DFT results

## amorphous SiO2 on amorphous InGaZnO4 (model 2), O atom (bonded to 1 H at 0.97 Å, 1 Zn at 1.94 Å and 1 In at 2.15 Å; bonded to the added H; 1.8 Å into the amorphous InGaZnO4 from the interface) at Cu on Ga's site with added H (charge -1; 3.7 Å into the amorphous InGaZnO4 from the interface) in a stack
HSE06 ΔSCF results
remark: atoms' shifts narrowly missed their lab check; one small model of the interface; includes a wider rearrangement of the stack; a lower structure may be missing
E<sub>B</sub> − ⟨E<sub>B</sub>⟩ for O 1s (average taken inside the amorphous InGaZnO<sub>4</sub> without the defect): 1.45 eV

## hydroxylated m-HfO<sub>2</sub>(-111) with terminal and bridging OH coverages of 2.3 and 2.3 nm⁻², O atom (bonded to H and C, and to Hf of the surface; donating 2 H bonds to O) of intact adsorbed 2,2,6,6-tetramethyl-3,5-heptanedione (enol), adsorption density 0.57 nm⁻²
PBEsol ΔSCF on r²SCAN+rVV10 geometries results
remark: not checked against measurements; at best metastable, as a reacted form is lower
core-level O 1s binding-energy shift (relative to O bonded to H and C in gaseous Hthd): 0.52 eV

## amorphous InGaO_x (In/Ga = 1/1), O atom (neighbours Ga at 1.87 Å (which has 4 O), In at 2.00 Å (4 O), In at 2.25 Å (5 O); 2.16 Å from the defect) at an O vacancy (charge +2; the missing O was bonded to 3 In and 1 Ga; nearest metals In at 2.3 Å, Ga at 2.4 Å, In at 2.6 Å, In at 2.8 Å and In at 3.8 Å)
r²SCAN ΔSCF results
remark: not checked against measurements; a learned potential made the glass; without the cell's charged background, about 0.2 eV higher per unit of positive charge
O 1s binding energy relative to the average for oxygen in the defect-free film: 0.57 eV

## amorphous phase of In-Ga-Zn-O with 4:1:1 cation stoichiometry, O atom (of those within 4 Å) whose 1s level changes most at an O vacancy (charge 0)
r²SCAN ΔSCF results
remark: not checked against measurements; a learned potential made the glass; some sites may ionize in a larger cell; some sites aren't minima in HSE06; some sites include a lasting rearrangement of the glass
O 1s ⟨ΔE<sub>b</sub>⟩ over 25 sites (zero at the mean O binding energy of the film without defects): 0.09 eV
O 1s core-level shift (CLS) from the mean O 1s BE of the defect-free film, minimum across 25 sites: -0.77 eV
highest O 1s core-level shift among 25 sites, relative to the mean O 1s binding energy of the defect-free film: 1.24 eV
1σ spread of the O 1s core-level binding-energy shift over 25 sites: 0.49 eV
O 1s core-level shift (CLS) from the mean O 1s binding energy of the defect-free film, averaged over the 4 sites with 2 In and 1 Ga nearest neighbours: 0.25 eV
O 1s core-level shift (CLS) from the mean O 1s binding energy of the defect-free film, averaged over the 3 sites with 2 In and 1 Zn nearest neighbours: -0.45 eV

## amorphous HfO2 on amorphous In3GaZn2O8, O atom (bonded to 2 Zn at 1.99 to 2.04 Å, 1 Hf at 2.12 Å and 1 In at 2.22 Å; 2.8 Å from the defect's centre; 1.1 Å into the amorphous In3GaZn2O8 from the interface) at an O vacancy with added NH (charge 0; 0.1 Å into the amorphous In3GaZn2O8 from the interface) in a stack
HSE06 ΔSCF results
remark: atoms' shifts narrowly missed their lab check; one small model of the interface; a lower structure may be missing
O 1s CLS vs. the same atom with the defect absent: -0.02 eV

## amorphous GaZnO_x (Ga/Zn = 5/1), O atom (neighbours Ga at 1.84 Å (which has 4 O), Ga at 1.84 Å (4 O), Zn at 2.06 Å (4 O); 2.35 Å from the defect) at an O vacancy (charge +2; the missing O was bonded to 3 Ga and 1 Zn; nearest metals Zn at 2.3 Å, Ga at 2.4 Å, Ga at 2.5 Å, Ga at 2.6 Å and Ga at 3.2 Å)
LAK ΔSCF on r²SCAN geometries results
remark: not checked against measurements; a learned potential made the glass; includes a lasting rearrangement of the glass; without the cell's charged background, about 0.2 eV higher per unit of positive charge
O 1s binding energy relative to the average for oxygen in the defect-free film: 0.26 eV

## amorphous Ga<sub>2</sub>O<sub>3</sub> (a-Ga<sub>2</sub>O<sub>3</sub>), O atom (neighbours Ga at 1.87 Å (which has 4 O), Ga at 1.94 Å (6 O), Ga at 1.94 Å (3 O); 2.71 Å from the defect) at interstitial H (charge -1; as H on metal; nearest metals Ga at 1.5 Å, Ga at 2.6 Å, Ga at 3.4 Å, Ga at 3.4 Å and Ga at 3.5 Å)
LAK ΔSCF on r²SCAN geometries results
remark: not checked against measurements; a learned potential made the glass; usually not the lowest form at this charge; without the cell's charged background, about 0.2 eV higher per unit of positive charge
O 1s binding energy relative to the average for oxygen in the defect-free film: -0.10 eV

## amorphous phase of In-Ga-Zn-O with 3:2:1 cation stoichiometry, O atom (neighbours In at 2.08 Å (which has 5 O), In at 2.16 Å (5 O), In at 2.34 Å (6 O); 2.19 Å from the defect) at an O vacancy holding two H (charge 0; as two H on metals; the missing O was bonded to 2 In, 1 Ga and 1 Zn; nearest metals Zn at 1.7 Å, Ga at 2.0 Å, In at 2.8 Å, In at 2.8 Å and In at 3.2 Å)
LAK ΔSCF on r²SCAN geometries results
remark: not checked against measurements; a learned potential made the glass; includes a lasting rearrangement of the glass
O 1s binding energy relative to the average for oxygen in the defect-free film: 0.13 eV

## amorphous In-Zn oxide (In:Zn = 5:1), O atom (of a hydroxyl; neighbours In at 2.18 Å (which has 6 O), In at 2.29 Å (6 O), In at 2.56 Å (6 O); H at 0.975 Å; 0.97 Å from the defect) at interstitial H (charge +1; as a hydroxyl; nearest metals Zn at 2.5 Å, In at 2.6 Å, In at 2.7 Å, In at 2.9 Å and In at 3.1 Å)
HSE06 ΔSCF on r²SCAN geometries results
remark: a learned potential made the glass; without the cell's charged background, about 0.2 eV higher per unit of positive charge
O 1s binding energy relative to the average for oxygen in the defect-free film: 1.12 eV

## non-crystalline HfO<sub>2</sub> layer over a non-crystalline SiO<sub>2</sub> underlayer, added O atom (bonded to 4 Hf at 2.09 to 2.29 Å; 1.8 Å into the amorphous HfO2 from the interface) at interstitial O (charge 0; 1.8 Å into the amorphous HfO2 from the interface) in a stack
PBEsol ΔSCF on HSE06 geometries results
remark: atoms' shifts narrowly missed their lab check; one small model of the interface; includes a wider rearrangement of the stack; atoms move off their sites
E<sub>B</sub> − ⟨E<sub>B</sub>⟩ for O 1s (average taken inside the amorphous HfO<sub>2</sub> without the defect): 0.37 eV
initial-state component of the O 1s binding-energy shift, referenced to the average peak position inside the pristine a-HfO<sub>2</sub>: 0.33 eV
final-state term in ΔE<sub>B</sub>(O 1s), taking the interior mean of the defect-free amorphous HfO<sub>2</sub> as zero: 0.04 eV

## SiO<sub>2</sub>/Si(110), O atom (bonded to 2 Si at 1.62 to 1.66 Å with an angle of 136°; 5.9 Å from the defect's centre; 0.2 Å into the amorphous SiO2 from the interface) at interstitial H (charge -1; 0.3 Å into the Si from the interface) in a stack
HSE06 ΔSCF results
remark: atoms' shifts narrowly missed their lab check; one small model of the interface
E<sub>B</sub> − ⟨E<sub>B</sub>⟩ for O 1s (average taken inside the amorphous SiO<sub>2</sub> without the defect): -1.32 eV

## amorphous In-Ga oxide (In:Ga = 1:5), O atom (neighbours Ga at 1.81 Å (which has 4 O), Ga at 1.89 Å (5 O), Ga at 2.00 Å (4 O); 2.4 Å from the defect) at an O vacancy with one H 4.1 Å away (charge +1; as H on metal; the missing O was bonded to 3 Ga; the metals nearest to the vacant site are Ga at 2.2 Å, Ga at 2.6 Å, Ga at 2.9 Å, Ga at 3.1 Å and Ga at 3.1 Å)
LAK ΔSCF on r²SCAN geometries results
remark: not checked against measurements; a learned potential made the glass; without the cell's charged background, about 0.2 eV higher per unit of positive charge
O 1s binding energy relative to the average for oxygen in the defect-free film: -0.22 eV